First-principles data

At the DFT (r2SCAN) level, an orthorhombic Ga$_3$Co$_5$(110) slab (No. 65) (outermost layer CoGa, subsurface 2 Co) shows an electron work function of 4.59 eV.